## Co₇Al₈ in P4/m
r2SCAN meta-GGA results
density: 5.98 g/cm³
cohesive energy: 4.61 eV/atom
states at Fermi level: 0.301 per eV per atom

## Ga₃InAs₄-on-GaAs stack (GaAs strain +0%, anion-first sequence)
DFT (PBEsol) results
size of the barrier's strain: 1.85 %

## lithium polonide in Fm3̄m
r2SCAN meta-GGA results
volume: 25.2 Å³ per atom

## RbGaMo2O8 in P-3m1
DD-r2SCANH with spin-orbit coupling results
calculated band gap: 7.39 eV